DFT results

| Crystal | Symmetry | Case | Theory | Remark | Result |
|---|---|---|---|---|---|
| hexagonal cadmium selenide | P63mc, No. 186 | tellurium on a selenium site at an I2-type (0001) stacking fault, net charge 0 e | HSE06 on r2SCAN geometries (VASP) | not checked against measurements | E_seg at the site nearest the fault plane, negative for binding -0.011 eV |
| cubic silver | Fm-3m, No. 225 | substitutional Pb solute on the Ag site at a coherent (111) twin boundary | RPBE on rescaled r2SCAN geometries (VASP) | not checked against measurements | E_seg at the site nearest the fault plane, negative for binding -0.016 eV |
| Zn in place of one Al atom 2.9 Å below the Al-terminated NiAl(100) surface | - | - | RPBE on rescaled rev-vdW-DF2 geometries | the same calculation in rev-vdW-DF2 missed its lab check on pure metals | segregation energy relative to the equivalent site 5.7 Å below the surface (negative if this site is favored) -0.10 eV |
| δ-Ni2Si(100) slab with one atom of its terminating Ni plane replaced by Zr | - | unit cell with b < a < c | rev-vdW-DF2 | this method missed its lab check on pure metals | segregation energy relative to the equivalent site 4.4 Å below the surface (negative if this site is favored) -0.69 eV |